Calculated properties

Task: estimate the one-shot HSE06 on r²SCAN+rVV10 orbitals and geometries result for a free-standing (010) film of 6 cation layers cut from polar orthorhombic (Pca21) Hf0.5Zr0.5O2 (polar axis c, Hf and Zr in alternate planes, with 1 H2O taken up on each face per 27 Å² cell) (remark: the same calculation in r2SCAN+rVV10 missed its lab check; the bare film is only metastable).
Answer: ΔE_ads per H₂O vs. the bare slab (exothermic if negative) -1.740 eV

Q: What does G0W0@ωB97X-D3(BJ)//ωB97X-D3(BJ) give for gaseous InH2(NH3) (name: amminedihydridoindium) (remark: not checked against measurements)?
A: The electron binding energy of occupied level 7, numbered downward from the highest with degenerate levels taken together is 14.4 eV, the electron binding energy of occupied level 8, numbered downward from the highest with degenerate levels taken together is 18.2 eV, the electron binding energy of occupied level 9, numbered downward from the highest with degenerate levels taken together is 23.4 eV and the electron binding energy of occupied level 10, numbered downward from the highest with degenerate levels taken together is 29.2 eV.

Q: What does r²SCAN+rVV10//rev-vdW-DF2 give for AlH3(N(CH3)3) adsorbed on Al/Rh-terminated RhAl(110) precovered with 5.9 Cl per nm² (in-plane cell area 1.01 nm²) (remark: the same calculation in rev-vdW-DF2 missed its lab check on clean surfaces; the layer rearranges into a higher form than its reference, and a lower one may exist; it may split as it lands)?
A: The shift in adsorption energy vs. the clean surface (positive if weaker) is 0.43 eV.

Task: estimate the DFT (r2SCAN) result for hexagonal ZnO (P6₃mc) (wurtzite, equibiaxial tensile strain in the (0001) plane, out-of-plane stress relaxed).
Answer: average in-plane true stress at 6.5% biaxial strain 10.0 GPa, average in-plane true stress at 7% biaxial strain 2.55 GPa and average in-plane true stress at 8% biaxial strain 4.22 GPa

Task: estimate the PBEsol on HSE06 geometries result for a substitutional gold impurity neighboring interstitial chromium (Au(Si)–Crᵢ) in diamond cubic Si (charge 0, spin 3/2, about C3v symmetry, nucleus: Si with 4 Si at 2.32 to 2.42 Å and 1 Cr at 2.51 Å, 2.51 Å from the atom with the most spin, mean of 3 alike) (remark: may be spin-contaminated; sensitive to the k-mesh).
Answer: atomic spin population (Voronoi partitioning) 0.092 electrons

Task: estimate the DD-RSH-CAM result for a strontium dopant on a bismuth site (Sr(Bi)) in monoclinic BiSbTe₃ (P2/m) (alloy with ordered site occupancies).
Answer: nearest-neighbour Sr–Te distance, charge state -1 3.23 Å and distance of the Sr atom from the lattice site, charge -1 0.03 Å

Task: estimate the HISS result for interstitial oxygen (Oᵢ) in wurtzite AlN (P6₃mc) (spin state with total moment 0 μB for defect charge 0 and 1 μB for defect charge -1) (remark: one charge is never the lowest (negative U); the carrier changes its orbital on the way; one vibration describes it poorly; such barriers missed their lab check, and real ones can be far lower).
Answer: classical barrier for hole capture at charge state -1 (configuration-coordinate diagram) 0.76 eV

Q: What does DFT (r2SCAN) give for a substitutional boron impurity neighboring interstitial oxygen (B(Ge)–Oᵢ) in diamond-cubic Ge (at the measured lattice, charge -1, C1 but nearly Cs symmetry, local vibrational mode: the 2nd highest of 5, shared by the defect's O and B)?
A: The ¹¹B→¹⁰B isotope shift of the harmonic frequency for the defect's B atom is 11.2 cm^-1 and the change in harmonic vibrational frequency upon ¹⁸O labeling of the ¹⁶O atom of the defect is -15.3 cm^-1.

Task: estimate the r²SCAN+rVV10 on rev-vdW-DF2 geometries result for an ordered monolayer of the sulfonic acid C4H10O3S (R-SO3H → RSO3* + H*, R = butyl, H* on a surface anion) on bare tetragonal SrTiO3(001), TiO2-ended (remark: this kind of calculation missed its lab check).
Answer: surface coverage that minimizes the energy per molecule (out of 2.2, 3.3 and 4.95) 3.30 molecules/nm²

Task: estimate the r²SCAN+rVV10 result for the band of the antisymmetric Si-C stretch of CH3 bonded to Si (mixed with the motion of the slab's own bonds; rock of CH3 bonded to Si; 2 modes per cell) at the reacting site before the step O-SiMe3* + ZrCl4 → O-ZrCl3* + SiMe3Cl (earlier: SiMe3(NMe2) binds at O-H and loses NMe2 as HNMe2) on hydroxylated α-cristobalite SiO₂(101) (single silanols, 4.9 OH/nm²) (in-plane cell area of 1.6 nm²) (remark: such values missed their lab check in r2SCAN+rVV10; less sure, as it couples to atoms that were held).
Answer: harmonic frequency ω of the band's lowest-frequency mode 688 cm^-1 and harmonic wave number of the uppermost mode in the band 692 cm^-1

Task: estimate the r²SCAN+rVV10 result for the band of the rock of CH3 bonded to N (mixed with the antisymmetric N-C stretch of CH3 bonded to N; the 3rd highest in wavenumber of 3 such; one mode per cell) at the reacting site after the step Hf(NMe2)4 → Hf(NMe2)3* + NMe2* on Ru(0001), with a quarter layer of O in hcp hollows (2×2) (1.0 nm² cell) (remark: such values missed their lab check in r2SCAN+rVV10; the product may have lower forms).
Answer: harmonic wavenumber 1036 cm^-1 and harmonic vibrational frequency upon H-to-D isotopic substitution 803 cm^-1

Task: estimate the transition-state theory on PBEsol result for a single Ta adatom at a type-A step edge (square microfacet) of Rh(111) (remark: the same calculation in r2SCAN+rVV10 missed its lab check on barriers; the adatom is metastable, as it's lower once it enters or rearranges the surface).
Answer: single-path hop rate of a step-attached adatom along the step foot at 25 °C 3.5 s⁻¹, single-path hop rate of a step-attached adatom along the step foot at 100 °C 860 s⁻¹, single-path hop rate of a step-attached adatom along the step foot at 250 °C 450000 s⁻¹ and single-path hop rate of a step-attached adatom along the step foot at 400 °C 1.4e+07 s⁻¹